{"formula": "Sn adatom on free-standing monolayer SnS (puckered)", "xc": "r²SCAN+rVV10", "remark": "not checked against measurements", "binding energy of the free neutral atom to the sheet (positive if bound) [eV]": 1.82}
{"formula": "clean Mo(110) single-crystal surface", "case": "ordered monolayer of the phosphonic acid C8H19O3P (R-PO(OH)2 → RPO3* + H2, R = octyl), coverage 4.77 molecules nm⁻², 1 per surface cell", "xc": "rev-vdW-DF2", "number of gauche defects in the tails [per cell]": 0, "mean number of adsorbate–substrate bonds [per molecule]": 3, "mean molecule–substrate oxygen–molybdenum bond distance [Å]": 2.04}
{"formula": "(110) surface of ZnF2", "case": "reaction ZnBr* + F* + HBr(g) → ZnBr2* + HF(g) at a top Zn atom (originally bonded to 5 F), 1.65 nm² supercell", "xc": "rev-vdW-DF2//r²SCAN+rVV10", "remark": "not checked against measurements", "ΔE_rxn for the ligand-uptake step [eV]": -0.30}
{"formula": "perovskite cell of 8 SrTiO3 units with 4 of its titanium atoms replaced by hafnium", "case": "one quasi-random cell, stress-free, space group Cc", "xc": "DFT-PBEsol", "remark": "not checked against measurements", "softest optical mode frequency at Γ (40 atoms per cell, LO-TO splitting not included) [cm^-1]": 35, "highest optical phonon frequency at q = 0 (40-atom cell, no non-analytical correction) [cm^-1]": 837}
{"formula": "the gas-phase dissociative ionization e⁻ + HfCl3(OH) → HfCl2(OH)⁺ + Cl + 2 e⁻", "xc": "r²SCAN-D4//ωB97X-D3(BJ)", "remark": "not checked against measurements", "reaction threshold energy from thermochemistry at 0 K [eV]": 12.64}
{"formula": "clean (0001) facet of Co", "case": "HfCl4 adsorbed on a full inhibitor layer of acetylacetone (enol) (bound by Hacac → C5H7O2* + ½ H2; 2.7 per nm²), surface cell area 1.47 nm²", "xc": "r²SCAN+rVV10", "shortest distance from the molecule's Hf to an inhibitor's H [Å]": 2.92, "vertical distance of the precursor's Hf above the undisturbed layer's highest heavy atom [Å]": 3.0, "q_Bader of the adsorbed molecule [e]": -0.01}
{"formula": "intermediate in the aqueous cleavage of the Ge-O bond of Ge(OH)2F-OSiH3 (a cluster model of SiGe's oxide) by OH⁻", "case": "3 further explicit waters, etchant at 1 mol/L, associative path; at this point: adduct", "xc": "ωB97M-V/SMD//B3LYP-D4", "Ge-O Wiberg bond order (bond to the leaving group)": 0.56, "IAO partial charge of the central Ge [e]": 1.75, "intrinsic atomic orbital (IAO) charge of the departing oxygen [e]": -1.00}
{"formula": "Ca2Ir2Si", "sg": "C2/c", "case": "r2SCAN structure, axes b < c < a", "xc": "r²SCAN + SOC", "product of bulk resistivity and electron mean free path ρ0λ (constant λ, conductivity averaged over directions) [×10⁻¹⁶ Ω m²]": 44.3}